Within HSE06, the carbon–vacancy complex (C$_{\mathrm{S}}$–V$_{\mathrm{S}}$) in 2H-MoS$_{2}$ (P6$_{3}$/mmc, #194) (2H polytype, at the measured lattice, charge -2, C3v symmetry, local vibrational mode: the highest of 2, 2-fold degenerate) is found to have a harmonic frequency of 701 1/cm.

a freestanding ZrO$_{2}$ membrane with (001) faces and 8 cation layers, derived from the tetragonal P42/nmc polymorph (indices in the a, b, c = 3.6, 3.6, 5.2 Å setting, adsorbate-free) was studied in r²SCAN+rVV10 (remark: not checked against measurements), where its interlayer spacing between cation layers 1 and 2 (numbered from the surface, averaged over both faces) equals 2.645 Å, its interlayer spacing between cation layers 2 and 3 (numbered from the surface, averaged over both faces) equals 2.622 Å, its interlayer spacing between cation layers 3 and 4 (numbered from the surface, averaged over both faces) equals 2.610 Å and its interlayer spacing between cation layers 4 and 5 (numbered from the surface, averaged over both faces) equals 2.607 Å.